Calculated properties

TaTiRu4Rh2Al4 (space group I4mm) | DFT-LDA (remark: doubtful: it includes the strain energy of another functional's geometry) | formation energy -0.77 eV/atom
Ta2Sn (space group I4/mmm) | r²SCAN | formation energy -0.03 eV/atom
chalcopyrite ZnSiAs2 (space group I-42d) | vdW-DF2 (remark: doubtful: it includes the strain energy of another functional's geometry) | formation energy -0.10 eV/atom; vs observed: formation enthalpy = -92.9 kJ/mol
Li4CuNCl2 (space group Immm) | PET-MAD-S 1.6+D3(BJ) (machine-learned potential) | formation energy -1.25 eV/atom
Sr2LaAl2Ge4 (space group C2/m) | DFT-LDA (remark: doubtful: it includes the strain energy of another functional's geometry) | formation energy -0.58 eV/atom
ramsdellite TiO2 (space group Pnma) | GGA-PBEsol | formation energy -3.11 eV/atom; vs observed: TiO2 (phase not stated): formation enthalpy = -939.7 kJ/mol, or -3.246 eV/atom (298.15 K)
YBiV2O8 (space group I-4m2) | r²SCAN | formation energy -2.70 eV/atom
Zr6MnBi2 (space group P-62m) | DFT-LDA (remark: doubtful: it includes the strain energy of another functional's geometry) | formation energy -0.34 eV/atom